Computed values

With r²SCAN+rVV10 with HSE06 band edges, we obtain for P63/mmc LaSeF(10-12) on R-3m Sb2Te3(0001), fit 2 a VBO (film − the substrate) of -0.522 eV and a CBO (film − the substrate) of 1.71 eV.